ordered WS$_{1.5}$Se$_{0.5}$ (space group P$\bar{6}$m2, #187) by PBE+D3(BJ) → cell volume per atom 18.0 A^3/atom
Ga$_{2}$OTeI$_{2}$ (space group Pmm2, #25) by rev-vdW-DF2 → cell volume per atom 25.4 A^3/atom